Calculated properties

CsH<sub>2</sub>I(100) surface (Pmmn), 10.8 Å film / r²SCAN+rVV10 / specific surface energy: 0.19 J/m^2
elemental sulfur (P3<sub>2</sub>21), Pb<sub>S</sub>, 1 in 54 / M08-SO / calculated widest band gap in the vicinity of the Fermi level: 4.970 eV / calculated energy of the lowest unoccupied state relative to the highest occupied state: 4.970 eV [lab value: undoped S (orthorhombic, Fddd): band gap = 2.6 eV]